Computed values

Q: What does HSE06 give for a sheet of Zn2SSe?
A: The theoretical smallest direct gap is 2.701 eV.

Q: What does PET-MAD-S 1.6 (machine-learned potential) give for monoclinic Pb3GeSi2N8 (Pm) (remark: without LO-TO splitting)?
A: The highest optical phonon frequency at Γ is 940 cm^-1.

Task: estimate the r²SCAN result for orthorhombic ordered Ta0.5Nb0.5 (Cmmm) (constrained to the TaW lattice).
Answer: lowest zone-center optical phonon frequency (negative if imaginary) 123.3 cm^-1

Task: estimate the LDA result for tetragonal Al4CuPd (P4/mmm).
Answer: density of states within about 0.2 eV of the Fermi energy 0.347 states/eV per atom